With HSE06, we obtain for an O vacancy holding one H in amorphous InGaZnO4 (cooled at 270 K/ps) (mean over 4 sites with 2 In + 1 Ga around the site) (remark: a learned potential made the glass; not checked against measurements; the RPA puts such levels lower in energy; leaves out sites that trap nothing; some of its traps are shallow in r2SCAN, and may ionise in a larger cell) a transition level ε(+/-) measured down from the CBM of -0.45 eV and a CTL (+1/-1) depth from the CBM, including any downhill hop at each charge of -0.53 eV.